Computed values

Calculations on AlB2-type MoB2 with DFT-PBEsol yield a D(E) averaged from about 0.2 eV below to about 0.2 eV above E_F of 0.482 states/eV per atom and an avg. Fermi velocity v_F of 6.579 10⁵ m/s.
Calculations on the (11-20) surface of InAl2P3 in P3m1 (4.0 Å film) with DFT-PBEsol yield an avg. NN distance r_NN of 2.334 Å, a slab thickness between the outermost nuclei of 2.680 Å and a minimum distance between any two atoms of 2.296 Å.
With SevenNet-l3i5 (machine-learned potential), we obtain for rhombohedral Co1 O1 Pt1 Se1 in R3m, No. 160 a c44 of 19.76 GPa.
Calculations on Al2PAs in Pmn21 with GLLB-SC yield a theoretical energy band gap of 2.9 eV.
With LDA+SOC, we obtain for substitutional Ag on the Au site (Ag_Au) (site 2 of 3) in hexagonal Au5 Pt6 Zn1 in P-6m2, No. 187 (20% Ag substitution) a D(E) averaged from about 0.4 eV below to about 0.4 eV above E_F of 0.515 states/eV per atom.
With rev-vdW-DF2, we obtain for Co3Cl5Br in Cm a maximum spin magnetic moment on a single atom of 2.478 μB.
With DFT-PBEsol, we obtain for Ni2AsBi in P-6m2 a D(E) averaged from about 0.4 eV below to about 0.4 eV above E_F of 0.606 states/eV per atom.
With DFT-PBE, we obtain for tetragonal Br6 Cd1 Cs2 Pb1 in P4/mmm, No. 123 a directionally averaged hole effective mass (harmonic mean) of 0.363 m_e.
Calculations on the rutile VO2 (100) surface in P42/mnm, No. 136 (11.5 Å thin film) with DFT-r2SCAN (remark: doubtful: it includes the strain energy of another functional's geometry) yield a surface energy per unit area of 0.7 J m-2.
Calculations on orthorhombic Al1 B2 V2 in Cmmm, No. 65 with DFT-r2SCAN yield a D(E) averaged from about 0.4 eV below to about 0.4 eV above E_F of 0.429 states/eV per atom, an electron spin polarization in an energy window around E_F of 23.27 % and a maximum spin magnetic moment on a single atom of 1.014 μB.
With DFT-PBE, we obtain for the (11-20) surface of Ga3Al2P3As2 in R3m (5.8 Å film) an electron affinity of 5.1 eV.
Calculations on the monoclinic Pd1 Se1 Te1 (010) surface in P21/c, No. 14 (9.6 Å thin film) with DFT-PBE yield a surface energy per unit area of 0.3 J m-2.
With r2SCAN+D3(BJ), we obtain for monoclinic Ge2 S4 Se4 Si1 Sn1 in Pm, No. 6 (remark: doubtful) a D(E) averaged from about 0.4 eV below to about 0.4 eV above E_F of 0.086 states/eV per atom.
Calculations on rhombohedral In1 N4 Sc1 Zr2 in R3m, No. 160 with DFT-PBEsol yield a D(E) averaged from about 0.4 eV below to about 0.4 eV above E_F of 0.203 states/eV per atom.
Calculations on a (111) film of Pd (about 9 Å thick, with platinum in place of the outermost palladium) with DFT-PBEsol yield a work function Φ of 5.9 eV.
Calculations on H substituting for O in In2CO in P3m1 (1 in 9) with DFT-PBE yield a D(E) averaged from about 0.4 eV below to about 0.4 eV above E_F of 0.203 states/eV per atom.
With DFT-r2SCAN, we obtain for substitutional In on the Si site (In_Si) in monoclinic Hf1 N2 O1 Si1 in P21, No. 4 (1 out of 6) a lattice parameter a of 5.845 Å, a b-axis length of 5.284 Å, a lattice parameter c of 5.982 Å, a mean distance between the dopant and its 4 nearest neighbours of 2.092 Å and a lattice volume change on a per-atom basis of 4.187 %.
With DFT-r2SCAN, we obtain for the B27 TiSi (010) surface (7.2 Å thin film) a work function Φ of 4.0 eV.
Calculations on a neutral Te vacancy in Hg2SeTe in R3m (28-atom cell, from the pure elements) with DFT-PBEsol yield a defect formation energy of 1.4 eV.
With DFT-PBE, we obtain for the (010) surface of Ru2Pt in Immm (7.6 Å film) an avg. NN distance r_NN of 2.621 Å, a slab thickness between the outermost nuclei of 5.658 Å and a minimum distance between any two atoms of 2.586 Å.
Calculations on a neutral Ca-on-Pd antisite (next to 6 Ca and 3 Pb) in CaPdPb in P-62m (27-atom cell) with SCAN yield a D(E) averaged from about 0.4 eV below to about 0.4 eV above E_F of 0.424 states/eV per atom.
With PET-OMAD-S (machine-learned potential), we obtain for the (110) surface of CsRb3 in Fm-3m (12.0 Å film) a surface energy per unit area of 0.0 J m-2.
With PET-MAD-S 1.6 (machine-learned potential), we obtain for the rhombohedral C1 N1 Ta1 Ti1 (11-20) surface in R3m, No. 160 (6.1 Å thin film) a surface energy per unit area of 3.3 J m-2.
Calculations on a (010) film of Co1 Fe1 (thickness ≈ 10 Å, indexed as {110} in the underlying cubic cell, Cu substituted for the outermost Fe) with DFT-PBEsol yield a net magnetic moment μ of 1.7 μ_B/atom.
With PET-MAD-S 1.6 (machine-learned potential), we obtain for orthorhombic Ag2 Pd1 Sn1 in Pmn21, No. 31 a G_Hill of 27.82 GPa, a Young's modulus (Voigt–Reuss–Hill average) of 76.50 GPa, a Poisson's ratio (Hill) of 0.375, a polycrystalline P-wave velocity of 3.670 km/s, a polycrystalline transverse sound velocity of 1.641 km/s and a Debye temperature Θ_D from the average sound velocity of 211.4 K.
Calculations on the hexagonal Mn3 Sn1 (0001) surface in P63/mmc, No. 194 (4.3 Å thin film) with DFT-PBE yield a net magnetic moment μ of 2.5 μ_B/atom.
Measurements on WSi2 (hexagonal, P6222) find a band gap of 0.4 eV (film, thermal gap from intrinsic region above 800 K, metastable phase, sheet resistivity vs temperature). With DFT-PBEsol, we obtain for the hexagonal WSi2 (11-20) surface in P6222, No. 180 (9.9 Å thin film) a theoretical energy band gap of 0.0 eV.
In the lab, unstrained TiO2 (phase not stated) shows a band gap of 3.0 eV (298 K). Calculations on CaCl2-type TiO2 in Pnnm (under -1.2% of biaxial strain in the (100) plane) with DFT-HSE06 yield a theoretical largest gap near E_F of 3.434 eV and a theoretical energy of the lowest unoccupied state relative to the highest occupied state of 3.434 eV.
Calculations on HfTiN2 in P-6m2 with DFT-PBEsol yield a D(E) averaged from about 0.2 eV below to about 0.2 eV above E_F of 0.267 states/eV per atom, an avg. Fermi velocity v_F of 4.250 10⁵ m/s, a G_Hill of 159.7 GPa, a Young's modulus (Voigt–Reuss–Hill average) of 402.7 GPa, a c11 of 543.5 GPa and a c12 of 155.7 GPa.
Calculations on the neutral Al vacancy (V_Al) (site 1 of 6) in orthorhombic Al12 Nb1 Ta1 Ti2 in Pmmm, No. 47 (32-atom cell, chemical potentials of the pure elements) with rSCAN (remark: doubtful: it includes the strain energy of another functional's geometry) yield a defect formation energy of 2.5 eV.
Calculations on the neutral Se vacancy (V_Se) (site 2 of 3) in trigonal S4 Se3 Sn4 Te1 in P3m1, No. 156 (36-atom cell, chemical potentials of the pure elements) with PET-OMAD-S (machine-learned potential) (remark: doubtful: it includes the strain energy of another functional's geometry) yield a defect formation energy of 1.2 eV.
Experimentally, Ge (Fd-3m) has a vacancy formation energy of 192.9 kJ/mol, or 1.999 eV. Calculations on a neutral Ge vacancy in Ge in Ia-3 (32-atom cell, from the pure elements) with Tersoff (force field) yield a defect formation energy of 1.9 eV.